DFT results

We ran PBEsol on Na2SrSe2 (sodium strontium selenide) in P-3m1 (+2% biaxial strain parallel to (11-20)) and found that its volume is 28 Å^3/atom. When HfTi2PdNi3P4 in Pm (-1% biaxial strain parallel to (001)) is calculated with AM05, the computed energy gap is 0.0 eV. We ran HSE06 on Ca3YNP2 in Immm (-1.5% uniaxial strain along [001]) and found that its computed energy gap is 1.4 eV. When the Mo-W-Co-Al compound MoWCoAl6 in P2 is calculated with PET-OMat-S (machine-learned potential), the enthalpy of formation is -0.2 eV per atom. When C12H16Cl2AuN4O2 in P-1 (-1.6% biaxial strain in the (001) plane) is calculated with HSE06+D3(BJ), the computed energy gap is 0.0 eV. When the Pd-Cu-Au-In compound Pd6CuAuIn2 in P-1 (+1.6% biaxial strain parallel to (001)) is calculated with r2SCAN, the maximum first-shell Cu–neighbour separation r_max is 3.081 angstrom and the strain perpendicular to the (001) plane is -1.403 %. We ran r2SCAN on Lu2Pt2O7 in Fd-3m (-3.6% biaxial strain in the (111) plane) and found that its conduction-band effective mass is 1.15 m₀. When Hf2ZrSiO8 in P-42m is calculated with WC, the computed energy gap is 3.8 eV. When ZnCdHg4Se2Te4 in C2 is calculated with HSE06, the volume is 32 Å^3/atom. We ran PET-OMat-S (machine-learned potential) on InGa3Al2N6 (indium gallium aluminum nitride) in R3 (-3% (11-20) biaxial strain, out-of-plane dimension fixed) and found that its strain energy is 28.32 meV/atom and its half-trace of the in-plane stress tensor (compression negative) is -13.42 GPa. When Cr2FeGaN in P4/mmm (+1.2% biaxial strain in the (001) plane) is calculated with HSE06, the magnetic moment is 1.6 μB/atom. We ran HISS on the Ta-Co-Ir compound TaCoIr in P63/mmc and found that its lowest ω_opt(Γ) (< 0 if imaginary) is 120.7 cm^-1.